According to HSE06 ΔSCF on r²SCAN+rVV10 geometries, an I atom (bonded to Ti, and to Al of the surface; I-Ti 2.88 Å, I-surface Al 2.61 Å) of intact adsorbed TiI4 on clean (0001)-oriented α-Al<sub>2</sub>O<sub>3</sub> surface (adsorption density 0.73 nm⁻²) (remark: not checked against measurements; partly dissociated, with a bond stretched by over 18%; at best metastable, as a reacted form is lower) has a core-level I 3d5/2 binding-energy shift (relative to I bonded to Ti in gaseous titanium tetraiodide) of -1.02 eV.
According to r²SCAN ΔSCF on r²SCAN+rVV10 geometries, an I atom (bonded to Si) of intact adsorbed SiH2I2 on Si(100)-(2×1), with one NH2 and one H on each dimer, and every NH2 on the same side of the row (coverage 0.85 per nm²) (remark: not checked against measurements; at best metastable, as a reacted form is lower) has a core-level I 3d5/2 binding-energy shift (relative to I bonded to Si in gaseous SiH2I2) of -2.43 eV, an initial-state part of the I 3d5/2 shift (relative to I bonded to Si in gaseous SiH2I2) of -1.00 eV and a final-state (screening) part of the I 3d5/2 shift (relative to I bonded to Si in gaseous SiH2I2) of -1.43 eV.